Calculated properties

According to r²SCAN-D4//ωB97X-D3(BJ), gaseous Cu(nacnac)(SMe2) (name: (dimethyl sulfide)(N,N'-dimethyl-2,4-pentanediiminato)copper) (remark: not checked against measurements; the ion is at best metastable) has a VDE (fragmented anion, loosely held together) of 0.59 eV.
According to PBE0-D3(BJ)//ωB97X-D3(BJ), gaseous CoCp(CO)(OH2) (name: aqua(carbonyl)(cyclopentadienyl)cobalt) (remark: not checked against measurements) has a VDE (fragmented anion, loosely held together) of 1.76 eV.